First-principles data

one-shot HSE06 on r2SCAN+rVV10 orbitals and geometries predicts that a t-ZrO<sub>2</sub> (001) slab in vacuum (P42/nmc, 2 cation layers) (H<sub>2</sub>O adsorbed on both surfaces at 2 per 26 Å² each, indexed to lattice parameters 3.6, 3.6 and 5.2 Å) (remark: not checked against measurements; it may have no barrier to the lower form; only metastable) has an energy with respect to the bulk monoclinic (P21/c) phase and isolated H<sub>2</sub>O at 0 K of 195.1 meV per cation.
PBEsol on r2SCAN+rVV10 geometries predicts that an M-phase (P21/c) Hf<sub>0.5</sub>Zr<sub>0.5</sub>O<sub>2</sub> (001) film with 2 layers of metal ions and vacuum on both sides (layered Hf/Zr ordering, 2 adsorbed H<sub>2</sub>O per face, 27 Å² surface cell) (remark: not checked against measurements) has an energy with respect to the bulk monoclinic (P21/c) phase and isolated H<sub>2</sub>O at 0 K of -115.7 meV per cation.
r2SCAN on r2SCAN+rVV10 geometries gives the 8-cation-layer unsupported (100) slab of polar Pmn2_1 HfO<sub>2</sub> (H<sub>2</sub>O adsorbed on both surfaces at 3 per 39 Å² each, indexed to lattice parameters 3.4, 5.1 and 3.8 Å) (remark: not checked against measurements) an energy with respect to the bulk monoclinic (P21/c) phase and isolated H<sub>2</sub>O at 0 K of 88.0 meV per cation and a total energy of the corresponding bulk phase relative to the bulk m-phase (P21/c) of 125.0 meV per cation.